formula	symmetry	case	functional	solute local moment [Bohr magnetons]	ΔM$_{tot}$ (defective minus pristine cell) [Bohr magnetons]
Co	Fm-3m	Cd on Co's site	DFT-PBEsol	0.0	-2.8
α-Ti	P63/mmc	Mn on Ti's site next to a vacancy of Ti, in the lowest form on its migration path	DFT-r2SCAN	3.6	2.8